N substituting for O in HHgOF (P212121) (1 in 8) was studied in DFT (LDA), where its net magnetic moment of the simulation cell (spin only) equals 1 μ_B and its largest single-site spin moment (m_max) equals 0.204 μ_B.